Simulation summary

Task: estimate the r²SCAN+rVV10 result for Y-Mo co-doped m-ZrO2 (P21/c), 6.25 cat% Y and 3.12 cat% Mo (stress-free, one quasi-random Zr29Y2MoO64 cell).
Answer: mean Bader net atomic charge on yttrium 2.24 e, mean Bader net atomic charge on zirconium 2.68 e, mean Bader net atomic charge on molybdenum 2.85 e and mean Bader net atomic charge on oxygen -1.33 e

Task: estimate the ωB97M-V//ωB97X-D3(BJ) (ωB97X-V for some structures) result for the gas-phase ligand exchange WCl6 + Al(N(CH3)2)3 → W(N(CH3)2)Cl5 + Al(N(CH3)2)2Cl.
Answer: Eckart tunneling coefficient of the highest-lying transition state at 100 °C 1, Eckart tunneling coefficient of the highest-lying transition state at 200 °C 1, Eckart tunneling coefficient of the highest-lying transition state at 300 °C 1 and Eckart tunneling coefficient of the highest-lying transition state at 400 °C 1

Q: What does r2SCAN meta-GGA give for an O atom (bonded to 1 In, 1 Ga and 1 Zn at 1.80 to 2.12 Å) in amorphous InGaZnO4 (cooled at 3 K/ps) (defect-free, quenched sample 6) (remark: such values missed their lab check; a learned potential made the glass)?
A: The ¹⁷O quadrupolar coupling constant C_Q is 4.72 MHz and the EFG tensor asymmetry is 0.60.

Q: What does RPBE on rescaled r²SCAN geometries give for a free-standing 1.3 nm thick (0001) film of TaN in P-6m2 (9 atomic layers, both faces Ta-terminated, with 6.7 H atoms/nm² adsorbed in an ordered layer on the top face) (remark: this method missed its lab check on elements' work functions)?
A: The work function Φ averaged over both faces is 4.77 eV.

Task: estimate the r²SCAN on r²SCAN+rVV10 geometries result for reacted MoF6 (split into F5Mo (on O) and F (on Hf)) on aminated m-HfO2(001) (3.8 μ-NH2 nm⁻², 3.8 μ-OH nm⁻²) (coverage 0.95 per nm²) (remark: the surface is metastable, as it has a lower form; other products may be lower).
Answer: E_vac(with adsorbate) − E_vac(without adsorbate) 1.64 eV

Q: What does r²SCAN ΔSCF on r²SCAN+rVV10 geometries give for a Cl atom (bonded to Ta; one of 5 alike) of intact adsorbed TaCl5 on Si(100)-(2×1), with one NH2 and one H on each dimer, and every NH2 on the same side of the row (coverage 0.85 per nm²) (remark: not checked against measurements; less sure, as electrons probably drifted into a level that the hole pulls down)?
A: The Cl 2p3/2 BE shift from the 5-atom average of Cl bonded to Ta in gas-phase TaCl5 is -2.56 eV and the final-state component of the Cl 2p3/2 core-level shift (CLS) vs. Cl bonded to Ta in gas-phase TaCl5, mean of 5 such atoms is -1.32 eV.

Task: estimate the r²SCAN+rVV10 result for (Li, Sc) co-doped layered hexagonal ZnO with 8.33% Li and 8.33% Sc on the cation sites, layers held flat (stress-free, one quasi-random Zn40Li4Sc4O48 cell) (remark: not checked against measurements).
Answer: E − Ewz 46.2 meV per formula unit

Task: estimate the r2SCAN meta-GGA result for an O atom (bonded to 1 Ga and 3 Zn; 3.76 Å from the defect) at interstitial H (charge -1; as a hydroxyl; nearest metals Zn at 2.4 Å, Ga at 2.4 Å, In at 2.6 Å, In at 2.8 Å and Zn at 3.0 Å) in amorphous oxide with a metal composition of In:Ga:Zn = 2:1:3 (remark: not checked against measurements; a learned potential made the glass; metals trap two of the electrons, and in HSE06 such forms are almost never as stable as charge +1; without the cell's charged background, about 0.2 eV higher per unit of positive charge; with the core hole its sign may differ).
Answer: initial-state O 1s core-level binding energy shift relative to the O average in the defect-free film 0.05 eV and initial-state chemical shift of the O 1s XPS binding energy from the same atom's defect-free value -0.09 eV

Task: estimate the r²SCAN with a full core hole result for an O atom (neighbours Ga at 1.81 Å (which has 4 O), In at 2.09 Å (5 O), In at 2.13 Å (6 O)) in amorphous In-Ga mixed oxide with a molar In-to-Ga ratio of 3:1 (defect-free, quenched sample 5, 1 eV broadening, energy scale calibrated to ZnO's measured peak) (remark: such values missed their lab check; a learned potential made the glass).
Answer: O K-edge XANES onset energy at σ = 0.25 Mb 532.22 eV, center of gravity of the O K-edge absorption from 528 to 548 eV 538.38 eV, position of the 1st of 3 absorption peaks at the O K edge 533.7 eV, O K-edge photoabsorption peak location (no. 2 of 3) 537.8 eV and O K-edge absorption peak energy (3rd of 3 peaks) 540.6 eV

Q: What does r2SCAN meta-GGA give for an extra Zn atom in amorphous Cu50Zr50 (relaxed from the largest voids, mean over sites) (remark: a learned potential made the glass)?
A: The QB(Zn) at the TS of the lowest-Ea hop is -0.92 e, the QTAIM atomic volume of Zn at the saddle point of the hop with the smallest migration barrier is 19.2 Å^3, the magnetic moment of Zn at the saddle point of the jump with the lowest migration barrier is 0 μB and the distance from Zn to its nearest atom at the easiest hop's saddle is 2.43 Å.

Q: What does RPBE on r²SCAN geometries give for an Au-on-Pd substitution in Pd2Si in P-62m (the lowest of the inequivalent sites) (remark: not checked against measurements)?
A: The heat of solution of gold (references: bulk Au and bulk Pd) is 0.89 eV.

Q: What does HSE06 hybrid DFT give for a C-on-La substitution in hexagonal La2O3 in P-3m1 (net spin 3 μB at charge +4 and 2 μB at charge +3, in a metastable form at charge +3) (remark: it has rearranged away from the named sites; the same atoms are lower as another defect; the spin is unsure; the host also self-traps holes; such barriers missed their lab check, and real ones can be far lower)?
A: The classical hole capture barrier at charge +3 from the configuration coordinate diagram is 0.11 eV.

Q: What does RPBE//r²SCAN+rVV10 give for the etch step *ReF4 + *F → ReF5(g) (the Re is an adatom, and takes F from the terrace) on Re(0001) whose terrace holds 8.6 F atoms per nm² (1.05 nm² cell) (remark: not checked against measurements; the reference surface relaxed to a lower form; the surface rearranged as it relaxed)?
A: The reaction barrier is 0.55 eV and the reverse activation barrier relative to the adsorbed products is 0.46 eV.

Q: What does DLPNO-CCSD(T)/CBS//B3LYP-D4 plus ωB97M-V/SMD solvation with no outer waters and a literature proton hydration energy give for the aqueous equilibrium [Sc(C6H4O2)(H2O)4]⁺ ⇌ [Sc(C6H4O2)(OH)(H2O)3] + H⁺ (ligand, in any protonation state: catecholate) (remark: the same calculation in ωB97M-V/SMD missed its lab check; the method's mean absolute error on like measurements is 4.4 log units)?
A: The acidity constant pK_a at 25 °C is 6.7.

Task: estimate the optB88-vdW//rev-vdW-DF2 result for the reaction Si2Cl6* → 2 SiCl3* on Ni/Si-terminated NiSi(010) (axes b < a < c) (remark: not checked against measurements).
Answer: reaction energy relative to isolated adsorbed species, without coadsorbate interactions -1.55 eV

Task: estimate the HSE06 ΔSCF on r²SCAN+rVV10 geometries result for a Zr atom (in C6H18N3Zr; bonded to 3 N, and to 3 O of the surface) of the adsorbed product of the step O-H* + Zr(NMe2)4 → O-Zr(NMe2)3* + HNMe2 on TiO2(001) (anatase, hydroxylated, terminal OH at 4.7 nm⁻²) (coverage 0.78 per nm²) (remark: not checked against measurements; the real surface's full reconstruction is left out; the product may have lower forms; less sure for a transition metal in a compound).
Answer: Zr 3d5/2 chemical shift relative to Zr bonded to 4 N in gaseous Zr(N(CH3)2)4 1.47 eV

Task: estimate the r2SCAN meta-GGA result for a near-interface V_Si at SiO2/4H-SiC(11-20) (6.8 Å into the 4H-SiC from interface 1, at a site bonded to 4 C) (remark: one site in one model; the defect moves or rebonds away from this site; the same calculation in HSE06 missed its lab check).
Answer: effective U for charge state +1 0.91 eV, effective U for charge state 0 -0.52 eV and effective U for charge state -1 0.89 eV

Task: estimate the r²SCAN on r²SCAN+rVV10 geometries result for an F atom (in F5W; bonded to W) of the adsorbed product of the step O-H* + WF6 → O-WF5* + HF on (0001) surface of 4H-SiC with every top-layer Si atom terminated by a single OH (coverage 1.02 per nm²) (remark: an idealized termination; the product may have lower forms).
Answer: ground-state Bader charge of F -0.60 e

Task: estimate the rev-vdW-DF2 on r²SCAN+rVV10 geometries result for one Ne atom in MgSiO3 in non-crystalline form (at one cell's bottleneck, in a ring of 2 Mg, 3 Si and 5 O atoms, centred 2.03 Å from the nearest atom of the undisturbed glass, closest contact Ne to O 2.31 Å) (remark: not checked against measurements; a learned potential made the glass; bonds of the glass change).
Answer: bottleneck energy of the easiest permeation path through the glass, relative to the permeant in vacuum 1.40 eV and percolation barrier for diffusion through the glass, measured from the deepest site 1.29 eV

Task: estimate the rev-vdW-DF2//r²SCAN+rVV10 result for the ligand transfer O* + CCl4 → O-CCl3* + Cl*, which hands Cl to a top Ga atom (originally bonded to 3 O) on bare (010) surface of β-Ga2O3 (1.37 nm² cell) (remark: not checked against measurements; includes a rearrangement of the surface; the surface is metastable, as it has a lower form).
Answer: energy of the product relative to the separated reactants -2.71 eV

Q: What does r²SCAN ΔSCF on HSE06 geometries give for an added F atom (bonded to 2 Hf at 2.13 to 2.19 Å with an angle of 102°; 0.9 Å into the amorphous HfO2 from the interface) at an O vacancy with added 2 F (charge 0; 0.3 Å into the amorphous HfO2 from the interface) in a stack of a-HfO2-coated a-InGa3Zn2O8 (remark: atoms' shifts narrowly missed their lab check; one small model of the interface)?
A: The core-level F 1s binding energy (on a scale that puts the mean O 1s line of the amorphous HfO2 at 531 eV, calibrated to one measured line of each element) is 685.51 eV.

Q: What does PBEsol on r²SCAN+rVV10 geometries give for a perovskite (SrZrO3)_8 cell with 1 O missing and Ca occupying 1 of the Zr positions (lowest arrangement found, stress-free, space group P1, pseudocubic axes a ≤ b ≤ c) (remark: not checked against measurements)?
A: The site-averaged aa component of the Ca Born effective charge tensor is 2.14 e, the mean Born effective charge Z*bb of Ca is 2.94 e, the avg. Ca Born effective charge (BEC, cc component) is 3.00 e, the site-averaged aa component of the O Born effective charge tensor is -2.65 e, the mean Born effective charge Z*bb of O is -2.69 e and the avg. O Born effective charge (BEC, cc component) is -2.70 e.

Task: estimate the r2SCAN meta-GGA result for an undercoordinated In with one dangling bond, two bonds to As and one to O near the interface of HfO2-capped, In-terminated InAs(001) (0.3 Å into the InAs from interface 1, the upper cation-terminated (001) face of InAs against HfO2, total charge 0, reaction: among the atoms of In• + HF, a step that breaks As-In and F-H and forms As-H) (remark: one path at one site in one model; a more direct path may be much lower; not checked against measurements).
Answer: energy at the top of the minimum-energy path relative to the unreacted neutral dangling bond and isolated HF 0.22 eV

Q: What does ωB97M-V on a saddle from the learned potential OrbMol-v2 give for the gas-phase oxygen transfer Rh(hfac)(CO)2 + N2O → RhO(hfac)(CO)2 + N2 (hfac: hexafluoroacetylacetonate) (remark: not checked against measurements; DFT didn't confirm this saddle; a far lower saddle may exist)?
A: The electronic energy of the singlet transition state relative to the separated reactants is 199.2 kJ mol⁻¹.